bare Ru(0001) surface, reaction CoCp(CO)2 → Co(C5H5)(CO)* + CO* (CoCp(CO)2 = dicarbonyl(cyclopentadienyl)cobalt) at a full inhibitor layer of bis(dimethylamino)dimethylsilane (bound by SiMe2(NMe2)2 → SiC6H17N2* + ½ H2; 1.9 per nm²), 1.57 nm² supercell
functional: r2SCAN+rVV10
remark: not checked against measurements; the inhibitors move aside, over an unknown barrier; the top may be a constrained point on the way into the layer
transition-state energy (relative to the separated reactants): -0.31 eV

HfZrO4 in Pc, F on O's site next to N on O's site, polar orthorhombic phase, Hf and Zr in alternate (001) planes, charge -2, on the O site with 2 Zr at 2.04 to 2.16 Å and 1 Hf at 2.13 Å and the O site with 2 Hf at 2.12 to 2.24 Å and 2 Zr at 2.15 to 2.26 Å, atom: N with 2 Zr at 2.12 to 2.13 Å, 2 Hf at 2.12 to 2.16 Å and 3 O at 2.59 to 2.69 Å, part of the defect
functional: DFT (r2SCAN)
Bader charge of N (ground state): -1.70 e

cubic Cu in Fm-3m, #225, N atoms randomly occupying interstitial sites, defect-to-lattice-site ratio 2.9:100, frozen ions, orientationally averaged
functional: r2SCAN + Kubo-Greenwood on PBEsol geometries
remark: not checked against measurements
residual resistivity: 26.5 μΩ cm
residual resistivity per defect concentration: 9.2 μΩ cm per % of sites

RhCl₃ + Si₂H₆ → Rh(SiH₃)Cl₂ + SiH₃Cl (silylation, gas phase)
functional: PW6B95-D3(BJ) on a saddle from the learned potential OrbMol-v2
remark: not checked against measurements; DFT didn't confirm this saddle; a ground state's spin is unsure
transition-state electronic energy relative to the separated reactants (triplet path): -68.6 kJ/mol